Simulation summary

Br2 Nb1 S2 (C2/m)
functional: derived from perturbation theory for the dielectric response (r2SCAN)
nγ − nβ: 0.128

La4Mg (I4/m)
functional: anisotropic Eliashberg theory in PBEsol
superconducting transition temperature from anisotropic Eliashberg theory: 7.2 K

1T-platinum disulphide
functional: r2SCAN+rVV10
electron effective mass for density of states calculations: 1.17 m₀
lightest principal electron mass: 0.34 m₀
maximum directional electron effective mass: 0.36 m₀
splitting between the lowest and next conduction bands at the conduction band minimum: 1.01 eV
valence-band DOS effective mass: 3.36 m₀
mh* along the lightest direction: 0.74 m₀

Ca2 S3 Th1 (P-3m1)
functional: r²SCAN
net magnetic moment μ: 0.0 μB per atom

Bi1 Cs2 O4 Rb1 (Pmmn)
functional: r2SCAN+rVV10
ΔEf: -1.4 eV per atom

Cu1 P1 S3 Zn4 (P3m1)
functional: HSE06
V/N: 19 Å^3/atom

Ra2CaSi (P4/nmm)
functional: r²SCAN
net magnetic moment μ: 0.0 μB per atom

Be1 Li1 P1 (P4/nmm), temperature: 600, doping: 20
functional: r²SCAN
n-type conductivity mass at 600 K and a doping level of 10²⁰ cm⁻³: 0.38 m₀
n-type Fermi surface complexity factor Nv*K* at 10²⁰ cm⁻³ and 600 K: 1.6
n-type PF_max (best axis, 600 K, τ = 10 fs): 69.3 μW/(cm K²)
conductivity effective mass at a hole concentration of 10²⁰ cm⁻³ and 600 K: 0.44 m₀
complexity factor (p-type, 10²⁰ carriers/cm³, 600 K): 7.2
maximum p-type power factor along the best axis at 600 K (τ = 10 fs): 71.2 μW/(cm K²)